GGA-PBEsol predicts that AgBC4N4 in P-43m (-1.6% (001) biaxial strain) has a cell volume per atom of 18.3 Å3/atom. GGA-PBEsol gives In4SnC2S in P-6m2 a mean density of states in a window of roughly ±0.2 eV centred on EF of 0.223 states/eV per atom. HSE06 predicts that Mn5Pt4Au in P4/mmm (spins ferromagnetic) has a computed E_gap of 0.00 eV. HSE06 gives Y3CoGaS7 in P63 (magnetic ordering: ferromagnetic) a magnetic moment of 0.25 μB/atom.